crystal, symmetry, system, theory, remark, electron affinity (EA) [eV], lab value
CrSiTe3, -, "neutral Cr-on-Si antisite in a sheet, 30-atom cell", GGA-PBE, doubtful, 4.85, -
GaS, R-3m, "sheet, 2 layers thick", PBE+D3(BJ), -, 3.83, -
CdZnO2, P3m1, "(11-20) surface, 6.8 Å film", GGA-PBEsol, -, 4.97, -
MgO, -, "(001) film, about 8 Å thick, with Ni for the outermost Mg", r2SCAN meta-GGA, -, 3.64, -
(110)-oriented ScYN2 surface, P4/mmm, 7.0-Å-thick slab, GGA-PBE, -, 2.98, -
(11-20)-oriented ordered Mg0.5Zn0.5O surface, P3m1, 8.2-Å-thick slab, BLYP, -, 3.25, -
(001)-oriented rutile SnO2 surface, P4_2/mnm, 4.9-Å-thick slab, HSE06 hybrid DFT, -, 5.58, SnO2 (P42/mnm): electron affinity = 4.5 eV
(11-20)-oriented La2ScAlO6 surface, R-3, 11.1-Å-thick slab, r2SCAN meta-GGA, -, 1.92, -